First-principles data

Calculations on the surface step with line direction [1$\bar{1}$2] on the (110) plane of Cu (Fm$\bar{3}$m) (unreconstructed, monatomic height) with RPBE on rescaled PBEsol geometries (remark: the same calculation in r2SCAN+rVV10 missed its lab check) yield an isolated-step energy per unit length (extrapolated from terrace widths of 4.1 to 12.4 Å) of 27.4 meV/Å.
Calculations on the reaction [C5H4N]* + MoO2Cl2 → Cl* + [C5H4N]MoO2Cl* at a full inhibitor layer of pyridine (bound by pyridine → C5H4N* + ½ H2; 4.7 per nm²), less one molecule per cell, on W(110) (clean surface) (lateral cell area: 1.48 nm²) with r²SCAN+rVV10 (remark: not checked against measurements; from a constrained structure, not a true saddle) yield a TS energy relative to separated reactants of -2.74 eV and a transition-state energy relative to the adsorbed state of 0.08 eV.
With rev-vdW-DF2//r²SCAN+rVV10, we obtain for the reaction PH3(g) → PH2* + H* (dissociative adsorption) at the two atoms of one dimer (bare Si and bare Si) on clean strained Si(001)-(2×1), ε$_{∥}$ = −3.0% (2.22 nm² slab cell) (remark: not checked against measurements) a reactant adsorption energy (negative if bound) of -1.14 eV and a reaction energy relative to the separated reactants of -2.08 eV.
With PBE0-D3(BJ)//ωB97X-D3(BJ), we obtain for the gas-phase ion-pair formation e⁻ + AlMe2(O2CH) → AlMe2⁺ + O2CH⁻ + e⁻ (remark: not checked against measurements) a thermochemical onset at 0 K of 8.61 eV.
Calculations on a C atom (bonded to 3 H and C; one of 4 alike) of intact adsorbed Si(OEt)4 on a-InGaZnO$_{4}$ (6.9 OH/nm²) (adsorption density 0.86 nm⁻²) with r²SCAN ΔSCF on r²SCAN+rVV10 geometries (remark: not checked against measurements; one small patch, and a learned potential made the glass; the surface is metastable, as it has a lower form; partly dissociated, with a bond stretched by over 18%; a bond of the surface opens) yield a core-level C 1s binding-energy shift (relative to C bonded to 3 H and C in gaseous Si(OEt)4) of -0.99 eV, an initial-state part of the C 1s shift (relative to C bonded to 3 H and C in gaseous Si(OEt)4) of -0.02 eV and a final-state (screening) part of the C 1s shift (relative to C bonded to 3 H and C in gaseous Si(OEt)4) of -0.97 eV.
With r2SCAN, we obtain for an O atom (bonded to 1 In and 3 Zn; 3.32 Å from the defect) at an O vacancy (charge 0; the missing O was bonded to 1 In and 2 Ga; nearest metals Ga at 1.6 Å, Ga at 1.6 Å, In at 2.7 Å, Ga at 3.2 Å and Zn at 3.3 Å) in amorphous In-Ga-Zn oxide (In:Ga:Zn = 2:1:2) (remark: such values missed their lab check; a learned potential made the glass) a C_Q (e²qQ/h) of ¹⁷O of -3.75 MHz and an asymmetry parameter η of the electric field gradient tensor of 0.55.
Calculations on the gas-phase dissociative electron attachment e⁻ + OsF4 → OsF3⁻ + F with CCSD(T)//ωB97X-D3(BJ) (remark: not checked against measurements; a ground state's spin is unsure) yield a thermochemical onset at 0 K of 1.56 eV.
Calculations on the gas-phase dissociative ionization e⁻ + ZnCl(OiPr) → Zn(OiPr) + Cl⁺ + 2 e⁻ with r²SCAN-D4//ωB97X-D3(BJ) (remark: not checked against measurements) yield a thermochemical onset at 0 K of 17.47 eV.
With r²SCAN on r²SCAN+rVV10 geometries, we obtain for the reaction Si-CH3 + HF → Si-F + CH4 of one molecule with one Si-CH3 bond in organosilicate glass (SiCOH) with one methyl group to three Si (modelled as Si30C10O55H30) (at one 1.84 Å bond picked as typical, with the attacked Si bonded to 3 O and 1 C, and the leaving C to 3 H and 1 Si at angles of 111°, 111° and 111° to the bond) (remark: barely checked against measurements; the glass is a bond-switching model; probably about 0.2 eV too low, to judge by coupled cluster on molecules) a saddle-point energy (isolated molecule + pristine glass taken as zero) of 1.48 eV and a transition-state energy above the molecule's lowest state beside the bond of 1.93 eV.
With rev-vdW-DF2, we obtain for B2(ads) on CoSi(100) with Co/Si termination (remark: the surface itself rearranges) a shortest adsorbate-to-substrate B–Co bond distance of 1.95 Å, a shortest adsorbate-to-substrate B–Si bond distance of 1.98 Å and a r(B–B) within the adsorbate of 1.63 Å.
With r2SCAN, we obtain for the Σ3 (55-7)/(-1-13)[1-10] asymmetric tilt grain boundary in rock-salt TiN (remark: not checked against measurements) a γ$_{GB}$ of 2.512 J m-2 and an excess volume per unit interface area of 0.41 Å.
With HSE06-D3(BJ)//r²SCAN+rVV10, we obtain for the ligand transfer F* + SnCl4 → Cl* + SnFCl3, which hands Cl to a top Al atom (originally bonded to 5 F) on α-AlF$_{3}$(01$\bar{1}$2), 5c site (lateral cell area of 1.92 nm²) (remark: r2SCAN+rVV10 missed its lab check on barriers; a higher saddle may lie on the way; no saddle was found; the ligand ends on another atom) an effective activation energy E$_{a}$,eff (largest uphill climb from any state to a later one, desorption included) of 1.98 eV.